DFT results

When CoIn2 (P4/mmm) is calculated with SevenNet-0 (machine-learned potential), the formation energy is 0.0 eV/atom.
When Ir2RhAg (Pmm2) is calculated with GGA-PBEsol, the bulk modulus is 262 GPa.
We ran PET-OMat-S (machine-learned potential) on ZrTiZn (I4mm) and found that its volume is 18 Å³/atom.
We ran GGA-PBEsol on MgZn3Te4 (P-4m2) (remark: without LO-TO splitting) and found that its highest zone-center phonon is 291 cm-1.
When RbLiSnCl6 (P312) is calculated with r2SCAN+D3(BJ) (remark: without LO-TO splitting), the highest zone-center phonon is 325 cm-1.
We ran r²SCAN on Au3Cu (Pm-3m) (+1% biaxial strain in the (110) plane) (remark: without LO-TO splitting) and found that its highest zone-center phonon is 159 cm-1.
When LaSeCl (F-43m) is calculated with HSE, the onset of strong absorption (10 per μm) is 4.396 eV, the reflectance at 589 nm is 15.71 %, the refractive index at 589 nm is 2.313, the extinction coefficient at 589 nm is 0.000, the refractive index at 193 nm is 2.208 and the extinction coefficient at 193 nm is 1.583.
When In2Al4P3As3 (P3m1) (-1% biaxial strain in the (0001) plane) is calculated with PBE0, the theoretical band gap is 2.0 eV.